With BLYP, we obtain for rhombohedral ZrSrN2 (R-3m, #166) (ε_biax = -2.4% in the (0001) plane, all other strains zero) (remark: without LO-TO splitting) a highest phonon wavenumber at q = 0 (without LO–TO splitting) of 599 cm-1.